Calculated properties

Compound; Symmetry; Functional; Incompressibility [GPa]; lab value
PrClF2; No. 62; r2SCAN+rVV10; 67; -
WNbCsO5F2; No. 1; r2SCAN+rVV10; 41; -
Zn3TeO4F4; No. 13; r2SCAN+rVV10; 134; -
Ni2SiP3; No. 4; DFT (r2SCAN); 146; -
MgSiTe3; No. 2; r2SCAN+rVV10; 33; -
BaO; P63/mmc; DFT (r2SCAN); 74; BaO (Fm-3m): bulk modulus 74.06 GPa (298 K, isothermal)
GaIn3Pd3Rh; No. 129; DFT (r2SCAN); 147; -
ZrAl2Si; I4/mmm; DFT (r2SCAN); 118; -
CaCsGeTe3; No. 162; r2SCAN+rVV10; 24; -
IrRh5As3; No. 119; DFT (r2SCAN); 218; -
IrOs3; No. 194; DFT (r2SCAN); 414; -
Be2C; Fm-3m; r2SCAN+rVV10; 208; -
CaY14HfON15; Imm2; r2SCAN+rVV10; 174; -
ordered Sc0.75In0.25N; No. 221; DFT (r2SCAN); 206; -
TiV2MoO10; P21; r2SCAN+U; 39; -
CuAu-I-type PdMn; -; DFT (r2SCAN); 143; -